Calculated properties

We ran WC on Ti$_{4}$GeSi$_{7}$ [C2] and found that its cell volume per atom is 14.1 Å³/atom.
We ran DFT-PBEsol on Ca$_{2}$Cd$_{6}$SiGe [P4mm] (-2.4% [001] uniaxial strain) and found that its density of electronic states g(E) within roughly 0.2 eV on either side of the Fermi level is 0.328 states/eV per atom and its uniaxial stress (tension positive) is -1.912 GPa.
When Co$_{2}$PtPd [Pmmm] (spin-polarized, FM) is calculated with DFT-r2SCAN, the cell volume per atom is 13.3 Å³/atom.
We ran DFT-PBE on Ta$_{3}$Hf$_{4}$ZrSi$_{8}$ [Pmm2] and found that its ΔE$_{f}$ is -0.37 eV/atom.
When HfV$_{3}$O$_{8}$ [Pmmm] ((001)-plane biaxial strain: +4.5%, cell clamped out of plane) is calculated with DFT-PBEsol (remark: doubtful), the density of electronic states g(E) within roughly 0.4 eV on either side of the Fermi level is 0.593 states/eV per atom, the degree of spin polarisation around E$_{F}$ is 98.60 % and the total energy per atom referenced to zero strain is 71.11 meV/atom.
When SnSe [Pnma] (on the lattice of SnS) is calculated with rVV10, the G$_{Hill}$ is 24.62 GPa, the Hill Young's modulus E$_{H}$ is 63.61 GPa and the Poisson's ratio (Voigt–Reuss–Hill average) is 0.292. As measured, unstrained SnSe (Pnma) has a Poisson's ratio of 0.37 (ultrasonic pulse echo). As measured, unstrained SnSe (α, Pnma) has a shear modulus of 16 GPa and a Young's modulus of 39 GPa.
We ran SevenNet-0 (machine-learned potential) on Co [Fm$\bar{3}$m] and found that its longitudinal sound speed in the polycrystalline material is 4.699 km/s, its shear sound speed (polycrystalline) is 2.510 km/s and its θ$_{D}$^el is 376.1 K. Experimentally, Co (Fm-3m) has a Debye temperature of 410 K (cubic). Experimentally, Co (P63/mmc) has a transverse speed of sound of 3.1 km/s (293 K). Experimentally, Co (hcp, P63/mmc) has a longitudinal speed of sound of 5798 m/s (polycrystal).
When Sr4IBr7 [Cm] is calculated with DFT-PBE (remark: doubtful: it includes the strain energy of another functional's geometry), the ΔE$_{f}$ is -2.18 eV/atom.